{"compound": "SiO2", "space_group": "Cm", "experimental value": "SiO2 (amorphous): static permittivity = 3.78 (298 K)", "method": "DFT (r2SCAN)", "static dielectric constant ε0": 3.1}
{"compound": "4H-ZnS", "system": "at 300 kelvin", "experimental value": "ZnS (phase not stated): thermal conductivity = 27 W/(m K) (polycrystal, CVD, multispectral grade); ZnS (wurtzite, P63mc): thermal conductivity = 27 W/(m K) (in the basal plane)", "method": "DFT (r2SCAN)", "lattice thermal conductivity along the a axis [W/mK]": 32, "κL along b [W/mK]": 32, "κL,c [W/mK]": 30}
{"compound": "ordered CdTe0.75Se0.25", "space_group": "Pmm2, no. 25", "system": "at 300 kelvin", "method": "r2SCAN+rVV10", "phonon frequency below which 50% of the heat is carried [cm^-1]": 22, "phonon frequency below which 90% of the heat is carried [cm^-1]": 57}
{"compound": "pyrochlore Cd2Ta2O7", "system": "electrons in the conduction band", "method": "r2SCAN with spin–orbit coupling", "thermopower at 900 K for a doping level of 1e+18 cm⁻³ [uV/K]": -503, "thermopower at 900 K for a doping level of 1e+19 cm⁻³ [uV/K]": -307, "thermopower at 900 K for a doping level of 1e+20 cm⁻³ [uV/K]": -132}